{"formula": "bilayer Nb2AgS4", "xc": "r2SCAN+rVV10", "remark": "this method failed a lab check: work of separation", "work of adhesion [J/m^2]": 0.40}
{"formula": "LaCuOS(001) [P4/nmm] with a La₂Si₂O₇(001) [P2₁/c] overlayer", "xc": "r2SCAN+rVV10", "interfacial work of separation [J/m^2]": 1.02, "shortest nearest-neighbor distance across the interface [Å]": 1.89, "interface dipole potential [eV]": -0.93}
{"formula": "MgPSe₃(0001) [R-3]/Bi₂O₂Se(112) [I4/mmm] interface", "xc": "r2SCAN+rVV10 with HSE06 band edges", "E_v(film) - E_v(substrate) [eV]": -1.47}
{"formula": "HfO₂(111) [Fm-3m]/WS₂(0001) [P6₃/mmc] interface", "xc": "r2SCAN+rVV10 with HSE06 band edges", "E_v(film) - E_v(substrate) [eV]": -2.12, "E_c(film) - E_c(substrate) [eV]": 1.80}